With HSE06, we obtain for Cr on Cd's site in Mg3CdTe4 in P-43m (an ordered alloy) (remark: this method missed its lab check) a highest stable charge of 1 e and a lowest stable charge of -1 e.
Calculations on a P substitutional on Se in MgZn₃Se₄ in P-43m (atomically ordered alloy) with HSE06 (remark: not checked against measurements) yield a highest stable charge of 1 e and a lowest stable charge of -1 e.
With DD-RSH-CAM, we obtain for a Mg substitutional on Al in AlN (remark: a further charge may be stable; this method missed its lab check) a highest stable charge of 1 e.
Calculations on Sr on Zr's site in HfZrO4 in P21 (an ordered alloy) with HSE06 (remark: the carriers may be the host's own; a charge may not be stable) yield a highest stable charge of 2 e.
Calculations on a Ge substitutional on In in InAlP₂ in P-4m2 with DD-RSH-CAM (remark: a lower state may be missing; a further charge may be stable; this method missed its lab check) yield a highest stable charge of 1 e.
With HSE06, we obtain for a Pd interstitial defect in B3 AlP (remark: a lower state may be missing; a further charge may be stable; this method missed its lab check) a highest stable charge of 1 e and a lowest stable charge of 0.00 e.
With r²SCAN with HSE06 band edges, we obtain for an Er substitutional on Nb in B-Nb₂O₅ in C2/c (remark: a further charge may be stable) a highest stable charge of 0.00 e and a lowest stable charge of -2 e.
Calculations on an In substitutional on C in Si₂CN₄ in Aea2 with DD-RSH-CAM (remark: a charge may not be stable; the carriers may be the host's own; a further charge may be stable; this method missed its lab check) yield a highest stable charge of 3 e.